Calculations on the Vac_{Al} defect in rhombohedral LaAlO3 (#167) (total spin moment of 1 μB in the -2 charge state and 0 μB in the -3 charge state) with DFT-HSE06 (remark: one charge is never the lowest (negative U); such energies were too low in their lab check) yield an E_em^vert (e⁻ capture, initial q = -2) of 3.13 eV, an optical ionization energy (vertical) for electron detrapping from charge -3 of 5.40 eV, an E_em for hole capture at q = -3 (vertical, if radiative) of 0.06 eV and a vertical optical ionization energy, hole to the valence band, initial charge state -2 of 2.33 eV. With harmonic transition-state theory on RPBE//rev-vdW-DF2, we obtain for the reaction H2O2* → 2 OH* on Rh(111) precovered with 1.9 (MeCp) per nm² (1.57 nm² cell) a decadic logarithm of the forward rate coefficient in s⁻¹ at 200 °C of 13.0, a decadic logarithm of the forward rate coefficient in s⁻¹ at 300 °C of 13.1, a decadic logarithm of the forward rate coefficient in s⁻¹ at 400 °C of 13.1 and a log10 of the reverse rate constant in s⁻¹ at 300 °C, per site at unit coverages of -7.9. With harmonic transition-state theory on rev-vdW-DF2, we obtain for the reaction Al(EtCp)* → Al* + (EtCp)* on Al/Ru-terminated RuAl(110) (remark: this method missed its lab check on barriers; the barrier may be too low, as DFT didn't follow the whole path; DFT didn't follow the whole path) a decadic logarithm of the forward rate coefficient in s⁻¹ at 200 °C of 7.5, a decadic logarithm of the forward rate coefficient in s⁻¹ at 300 °C of 8.4, a decadic logarithm of the forward rate coefficient in s⁻¹ at 400 °C of 9.0, a log10 of the reverse rate constant in s⁻¹ at 300 °C, per site at unit coverages of 6.3 and a log10 γ at 300 °C, γ = reaction probability per gas-surface collision of 0.0. With DFT-HSE06, we obtain for Ti on Al's site in MgAl2O4 spinel (Fd-3m) (remark: this method missed its lab check on levels) a zero-phonon line for hole capture in charge state 0 of 3.97 eV, a Franck-Condon shift d_FC for capture of a hole by a center of charge 0 of 1.20 eV, an avg. phonon energy (h⁺ capture at q = 0) of 81 meV, a lower limit of the Huang-Rhys parameter for hole capture at q = 0 of 14.7, a classical activation energy for non-radiative capture of a hole by the defect with charge 0 of 1.62 eV and a photoluminescence peak energy for radiative recombination of a valence-band hole with the defect in charge state 0 of 2.78 eV. With r2SCAN on r2SCAN+rVV10 geometries, we obtain for an Al atom (in C2H6Al; bonded to 2 C, and to 2 Si and 2 Ti of the surface) of reacted AlHMe2 (split into C2H6Al (on Si and Ti) and H (on Si and Ti)) on clean C54-TiSi2(001) (adsorbed at a surface density of 0.64 × 10¹⁴ per cm²) (remark: the thin slab distorts; the surface is metastable, as it has a lower form; other products may be lower) an initial-state Bader charge of Al (no core hole) of 2.10 e, a QTAIM charge of Al in the presence of the core hole, including the hole's charge of 1.04 e and a Bader electron gain ΔN of the adsorbate in response to core ionization (overestimates the transferred charge) of 1.73. With PBEsol at r2SCAN's lattice, we obtain for N_{P}-Mg_{In} in InP (charge -1, C3v symmetry, local vibrational mode: the 3rd highest of 4, in a phonon gap) (remark: its lab check passed, but had no case like this) an ω_harm (64-site cell, 1 k-point) of 213 cm-1. With rev-vdW-DF2//r2SCAN+rVV10, we obtain for the etch step (*O)2SiF2 + HCl(g) + NH3(g) → (*O)SiClF2 + *OH + NH3(g) (HCl breaking the Si-O back bond, with NH3 as the proton's relay; once the site has reacted with 1 HF) on (101) surface of α-cristobalite SiO2 with a single-silanol density of 4.9 nm⁻² (simulation box with 1.63 nm² in-plane area) (remark: not checked against measurements) an E(separated products) − E(separated reactants) of 0.19 eV, a ΔE_rxn (separated reactants → separated products, best site found) of 0.01 eV and an E(adsorbed products) − E(separated reactants) of -0.55 eV. Calculations on an In atom (bonded to 6 O; 3.28 Å from the defect) at interstitial H (charge -1; as a hydroxyl; nearest metals In at 2.6 Å, In at 2.7 Å, In at 2.8 Å, Zn at 3.2 Å and In at 3.2 Å) in amorphous In-Ga-Zn oxide (In:Ga:Zn = 4:1:1) with HSE06 on r2SCAN geometries (remark: such values missed their lab check, which had only other elements; a learned potential made the glass; it may ionize in a larger cell; metals trap two of the electrons, and in HSE06 such forms are almost never as stable as charge +1) yield a ¹¹⁵In NQCC (C_Q) of 144 MHz. Calculations on a C atom (bonded to 3 H and C; one of 3 alike) of intact adsorbed AlEt3 on Si(100)-(2×1):F with F–Si–Si–F dimers (adsorbed at a surface density of 0.85 × 10¹⁴ per cm²) with r2SCAN+rVV10 (remark: at best metastable, as a reacted form is lower) yield a d(C–H) of 1.09 Å, a bonded C–C distance of 1.54 Å and a height above the topmost non-hydrogen atom of the adsorbate-free surface of 2.5 Å. Calculations on an ordered monolayer of the thiol C11H25NS (R-SH → RS* + ½ H2, R = 11-aminoundecyl) on adsorbate-free Cu(100) surface (4.51 molecules/nm², 2 per cell) with rev-vdW-DF2 (remark: without the metal adatoms that real thiolates bind) yield a total number of gauche linkages in the tails of 0 per cell, an average number of molecule–surface bonds of 4 per molecule and a mean bonding distance between sulfur in the molecule and copper in the surface of 2.35 Å. Calculations on Be on Ga's site next to interstitial F in wurtzite GaN (P63mc) (in its lowest form at each charge) with DFT-HSE06 (remark: the pair may not be bound; not checked against measurements) yield an Ω_rel for q = -2 with E_F at the valence-band maximum of 5.7 Å3, a relaxation volume ΔV_rel of the -2 charge state, Fermi energy at the conduction band edge of -6.5 Å3, a change in formation energy per unit tensile biaxial strain in the (001) plane for charge state -2 with the Fermi level at the valence band maximum of 72 meV/%, a lowest slope of formation energy vs. tensile strain among defect orientations, uniaxial stress along [100], charge -2, Fermi level at the valence band maximum of 12 meV/% and an upper limit over orientations of the formation energy vs. tensile strain slope, uniaxial stress along [100], charge -2, Fermi energy at the valence band edge of 31 meV/%. With harmonic transition-state theory on r2SCAN+rVV10//rev-vdW-DF2, we obtain for *SiH2I → *SiH2 + *I on the Co/Si-terminated CoSi2(110) facet (remark: the same calculation in rev-vdW-DF2 missed its lab check on barriers) a decadic logarithm of the forward rate coefficient in s⁻¹ at 200 °C of 13.0, a decadic logarithm of the forward rate coefficient in s⁻¹ at 300 °C of 12.9, a decadic logarithm of the forward rate coefficient in s⁻¹ at 400 °C of 12.9 and a log10 of the reverse rate constant in s⁻¹ at 300 °C, per site at unit coverages of 8.3. Calculations on gaseous Ni(acac) (name: (acetylacetonato)nickel) with binary-encounter-Bethe (BEB) theory on G0W0 levels//ωB97X-D3(BJ) (remark: not checked against measurements) yield an electron-impact ionization rate constant (Maxwellian EEDF, T_e = 2 eV) of 7.8e-16 m³/s, an electron-impact ionization rate constant (Maxwellian EEDF, T_e = 3 eV) of 4.9e-15 m³/s, an electron-impact ionization rate constant (Maxwellian EEDF, T_e = 5 eV) of 2.8e-14 m³/s and an electron-impact ionization rate constant (Maxwellian EEDF, T_e = 10 eV) of 1.4e-13 m³/s. Calculations on the Bi_{Y} defect in YAl3N4 (#8) (atomically ordered alloy) with DFT-HSE06 yield a FWHM at 300 K of the luminescence from electron capture by a centre of charge +2 of 0.61 eV. With DFT-r2SCAN, we obtain for an In atom (bonded to 6 O; 3.76 Å from the defect) at interstitial H (charge -1; as H on metal; nearest metals In at 1.7 Å, Ga at 2.4 Å, Ga at 2.9 Å, In at 2.9 Å and In at 3.2 Å) in amorphous indium gallium zinc oxide with an atomic ratio of In:Ga:Zn = 3:1:1 (remark: not checked against measurements; a learned potential made the glass; usually not the lowest form at this charge; without the cell's charged background, about 0.2 eV higher per unit of positive charge; with the core hole its sign may differ) an In 1s BE shift (initial state only) vs. mean In BE of the defect-free film of -0.06 eV and an initial-state contribution to the In 1s binding energy shift, referenced to the same atom with no defect present of 0.00 eV. With DFT-r2SCAN, we obtain for an H atom (of a hydroxyl; nearest O at 0.988 and 1.70 Å; its O has Zn at 2.04 Å (which has 4 O), Ga at 2.07 Å (5 O), Zn at 2.31 Å (4 O)) at interstitial H (charge -1; as a hydroxyl; nearest metals Zn at 2.4 Å, Ga at 2.6 Å, Zn at 2.6 Å, Ga at 2.7 Å and Zn at 2.8 Å) in amorphous indium gallium zinc oxide with an atomic ratio of In:Ga:Zn = 1:1:4 (remark: such values missed their lab check, which had only other elements; a learned potential made the glass; the structure isn't a minimum in HSE06; it may ionize in a larger cell; metals trap two of the electrons, and in HSE06 such forms are almost never as stable as charge +1; includes a lasting rearrangement of the glass) an electric quadrupole coupling constant C_Q of the ²H nucleus of 0.219 MHz and an EFG tensor asymmetry of 0.05. With DFT-PBEsol, we obtain for ZrAl3 (#139) (D0_23, relaxed (001)[010] shear) a true shear stress at a shear strain of 1.4% of 1.24 GPa, a true shear stress at a shear strain of 3.5% of 3.09 GPa, a true shear stress at a shear strain of 7% of 6.04 GPa, a true shear stress at a shear strain of 10.5% of 8.60 GPa, a true shear stress at a shear strain of 14% of 10.6 GPa and a true shear stress at a shear strain of 17.5% of 12.1 GPa. With r2SCAN on r2SCAN+rVV10 geometries, we obtain for an N atom (in C8H25HfN4; bonded to 2 C and Hf; one of 2 alike) of reacted Hf(NMe2)4 (turned into C8H25HfN4 (with H from the slab, on In and O)) on hydroxylated bixbyite In2O3(111), with 3.4 bridging OH per nm² (coverage 0.56 per nm²) (remark: other products may be lower) an initial-state Bader charge of N (no core hole) of -1.28 e, a QTAIM charge of N in the presence of the core hole, including the hole's charge of -1.19 e, a Bader electron gain ΔN of the adsorbate in response to core ionization (overestimates the transferred charge) of 0.19 and a difference between the highest and lowest initial-state N 1s shifts of like atoms of 0.11 eV. Calculations on O3 on α-Al2O3(0001) after chlorination, with terminal Cl at 5.1/nm² and bridging OH at 5.1/nm² (adsorbed as the whole molecule, 0.73 per square nanometre) with r2SCAN+rVV10 yield a surface preparation energy (distortion to the adsorption geometry) of 0.16 eV, an E_def(adsorbate) of 0.02 eV, an interaction energy of the strained adsorbate and surface in the distortion/interaction analysis of -0.62 eV, a nonlocal vdW term of the adsorption energy of -0.20 eV, a ΔZPE_ads of 0.05 eV and an ω_max of the adsorbate (harmonic) of 1261 cm-1. With DFT-HSE06, we obtain for a V_O–H pair near the monoclinic HfO2(001)/amorphous SiO2 heterointerface (interface 1, 0.2 Å deep in the monoclinic HfO2) (remark: one site in one model; the defect moves or rebonds away from this site; includes a wider rearrangement of the stack; its depth differs with its charge; this method missed its lab check) an ε(+1/-1) − E_VBM (monoclinic HfO2) of 4.54 eV. With rev-vdW-DF2, we obtain for an ordered monolayer of the carboxylic acid C19H38O2 (R-COOH → RCOO* + ½ H2, R = octadecyl) on adsorbate-free Pd(111) surface (3.81 molecules/nm², 1 per cell) (remark: this kind of calculation missed its lab check; r2SCAN+rVV10's magnetism here may be an artefact; such changes were mostly too negative) a Φ_coated − Φ_uncoated of -1.09 eV. Calculations on an In atom (bonded to 5 O at 2.09 to 2.20 Å) in amorphous In-Ga-Zn oxide (In:Ga:Zn = 5:1:6) (defect-free, quenched sample 6) with HSE06 on r2SCAN geometries (remark: such values missed their lab check, which had only other elements; a learned potential made the glass) yield a ¹¹⁵In NQCC (C_Q) of -132 MHz. With r2SCAN+rVV10, we obtain for a Hf atom (in C7H12HfNO; bonded to O, N and 5 C, and to 3 O of the surface) of the adsorbed product of the step O-Hf(C5H5)(NMe2)2* + H2O → O-Hf(C5H5)(NMe2)(OH)* + HNMe2 (earlier: HfCp(NMe2)3 binds at O-H and loses NMe2 as HNMe2) on ZrO2(001) (monoclinic, hydroxylated, bridging OH at 7.5 nm⁻²) (adsorbed at a surface density of 0.93 × 10¹⁴ per cm²) (remark: the product may have lower forms) a d(Hf–O) of 2.07 Å, a d(Hf–N) of 2.20 Å, a Hf-C bond length (min) of 2.54 Å, a Hf-C bond length (max) of 2.58 Å, a shortest Hf(adsorbate)–O(surface) bond length of 2.11 Å and a maximum Hf–O bond distance to the substrate of 2.26 Å. Calculations on gaseous ZrF4(thf) (name: tetrafluoro(tetrahydrofuran)zirconium) with G0W0@ωB97X-D3(BJ)//ωB97X-D3(BJ) (remark: not checked against measurements) yield an ionisation energy of occupied level 7, counted from the highest, degenerate levels grouped of 14.3 eV, an ionisation energy of occupied level 8, counted from the highest, degenerate levels grouped of 15.0 eV, an ionisation energy of occupied level 9, counted from the highest, degenerate levels grouped of 15.4 eV, an ionisation energy of occupied level 10, counted from the highest, degenerate levels grouped of 15.5 eV, an ionisation energy of occupied level 11, counted from the highest, degenerate levels grouped of 16.0 eV and an ionisation energy of occupied level 12, counted from the highest, degenerate levels grouped of 16.3 eV.